Calculated properties

compound; symmetry; theory; remark; enthalpy of mixing ΔH_mix from the P-4m2 end members InGa3As4 and AlGa3As4 [meV per atom]
AlInGa6As8; I-42m, no. 121; PBEsol; doubtful: it includes the strain energy of another functional's geometry; -0.472